Formula  Space group  System  Method  Quadrupole coupling eQVzz/h of ²⁷Al [MHz]  Net spin on the atom (in its Voronoi cell) [electrons]
wurtzite AlN  P63mc  Zr on Al's site next to a vacancy of N, charge +1, spin 1/2, about Cs symmetry, nucleus: Al with 4 N at 1.87 to 1.89 Å, 3.18 Å from the atom with the most spin, mean of 2 alike  r2SCAN on HSE06 geometries  -3.26  0.003
corundum (Al₂O₃)  -  Re_Al, charge +1, spin 3/2, about C3 symmetry, nucleus: Al with 6 O at 1.82 to 2.01 Å, 2.87 Å from the atom with the most spin, mean of 3 alike  DD-PBE0 on HSE06 geometries  -2.74  0.003